Computed values

Within r²SCAN, Hf4Pd15Al in P4/mmm is found to have an average atomic basin volume of hafnium from Bader analysis of 12.4 Å3, an average atomic basin volume of palladium from Bader analysis of 16.9 Å3 and an average atomic basin volume of aluminum from Bader analysis of 8.2 Å3.
orthorhombic Cs2ScGaS4 in Fddd was studied in r²SCAN+rVV10 shifted to the HSE06 gap, where its n∞ equals 1.98, its high-frequency relative permittivity equals 3.91, its refractive index at a wavelength of 589 nm equals 2.05, its long-wavelength birefringence equals 0.113, its optical birefringence at 589 nm equals 0.131 and its Abbe coefficient equals 20.